First-principles data

Crystal; System; Method; Remark; Result
hydroxylated (101) surface of α-cristobalite SiO₂, 4.9 OH nm⁻², all single silanols; "reaction O-La(iPrCp)2* + O3 → O-La(iPrCp)(iPrCpO3)* (oxidant's insertion; following O-H* + La(iPrCp)3 → O-La(iPrCp)2* + iPrCpH; the grafted La is bonded to two O and two OH of the surface), surface cell area 1.63 nm²"; rev-vdW-DF2//r²SCAN+rVV10; "not checked against measurements; a barrierless path may exist; a higher saddle may lie on the way; an electron probably moves on adsorption; one determinant describes ozone poorly; the reference surface relaxed to a lower form; the surface has already gained unpaired spins"; activation barrier from the adsorbed state 0.81 eV
β-Si₃N₄(0001) surface without terminating groups; etch step PF3(g) → F (on 1 Si) + PF2 (on 1 N and 1 Si) (PF3 breaking its P-F bond), 1.50 nm² supercell; rev-vdW-DF2//r²SCAN+rVV10; "not checked against measurements; a barrierless path may exist; the path starts from an adduct; the saddle covers only a later part of the step; the surface is metastable, as it has a lower form"; "energy barrier from the adsorbed reactants to the transition state 0.06 eV; transition-state energy relative to the separated reactants -1.41 eV"
hydrogen-terminated germanium (111) with one Ge-H bond per top-layer atom; etch step (*Ge)GeH2(OH) + H2O(g) → *GeH + GeH2(OH)2(g) (H2O breaking the last Ge-Ge back bond), 1.25 nm² supercell; HSE06-D3(BJ)//r²SCAN+rVV10 with a CCSD(T) cluster correction; r2SCAN+rVV10 missed its lab check on barriers; "energy barrier from the adsorbed reactants to the transition state 1.75 eV; transition-state energy relative to the separated reactants 1.47 eV; reverse activation energy relative to the adsorbed products 1.35 eV"
H/Si(100)-(2×1) with one H at each end of every dimer; reaction Si-H* + SiH2(NHtBu)2 → Si-SiH2(NHtBu)* + tBuNH2 (ligand exchange on a hydrogen-ended surface), 1.18 nm² surface cell; rev-vdW-DF2//r²SCAN+rVV10; "not checked against measurements; a lower path may exist; crowded by its periodic images; the saddle may be that of another motion"; "Ea (from the adsorbed state) 1.18 eV; transition-state energy relative to the separated reactants 0.58 eV; ΔE‡_rev (from an intermediate) 0.80 eV; overall energy barrier including desorption (largest rise from any state to a subsequent one) 1.18 eV"